Calculated properties

Compound	System	Method	Remark	Reverse barrier (from the adsorbed state) [eV]
MgO(100) (clean surface)	etch step *MgF + HF(g) → *MgF-F + H (on 1 O) (HF splitting its H-F bond; once the site has reacted with 1 HF), periodic slab with a lateral area of 1.41 nm²	RPBE//r2SCAN+rVV10	not checked against measurements; a lower path may exist; the product isn't quite the equation's; the saddle may be that of another motion	0.46